Simulation summary

At the RPBE level, the (30-34)[1-210] symmetric tilt grain boundary in hcp Ru (remark: the same calculation in r2SCAN missed its lab check) shows a grain boundary energy of 1.630 J/m².
According to r2SCAN, the Σ3 (112)[1-10] symmetric tilt grain boundary (coherent twin) in bcc W (remark: this method missed its lab check) has a grain boundary energy of 0.831 J/m² and an excess volume per area of 0.09 Å.
According to RPBE, the (22-45)-twin boundary in WC-prototype MoP (remark: not checked against measurements) has a grain boundary energy of 1.672 J/m².
According to RPBE, Σ3 (112)/(112)[1-10] symmetric tilt GB of fcc Al (remark: the same calculation in r2SCAN missed its lab check) has a grain boundary energy of 0.376 J/m².
According to PBEsol, the (102) twin boundary in monoclinic HfO2 (remark: not checked against measurements) has a grain boundary energy of 1.009 J/m².
According to RPBE, the 59-degree asymmetric boundary where the (-9 3 4) face of one C11b MoSi2 grain meets the (7 -1 -16) face of another (remark: not checked against measurements) has a grain boundary energy of 2.1 J/m².
According to PBEsol, CSL Σ3 asymmetric tilt grain boundary (331)/(5 5 11), common axis [1-10], in fcc iridium (remark: the same calculation in r2SCAN missed its lab check) has a grain boundary energy of 0.896 J/m².
According to PBEsol, the fcc Rh asymmetric tilt GB (Σ = 5, boundary planes (430) and (100), tilt axis [001]) (remark: the same calculation in r2SCAN missed its lab check) has a grain boundary energy of 1.778 J/m².
At the PBEsol level, the Σ83 (735)[11-2] symmetric tilt grain boundary in diamond-cubic Si (remark: not checked against measurements) shows a grain boundary energy of 0.761 J/m².
At the PBEsol level, the Σ11 (113) [1-10] symmetric tilt boundary of face-centered cubic copper (remark: the same calculation in r2SCAN missed its lab check) shows a grain boundary energy of 0.361 J/m².
According to PBEsol, the Σ43 (335)[1-10] symmetric tilt grain boundary in bcc Mo (remark: the same calculation in r2SCAN missed its lab check) has a grain boundary energy of 1.587 J/m².
According to RPBE, the asymmetric 48.9° grain boundary (1 -4 0)/(-10 -2 7) (Σ51) in L12 Al3Sc (remark: not checked against measurements) has a grain boundary energy of 0.95 J/m².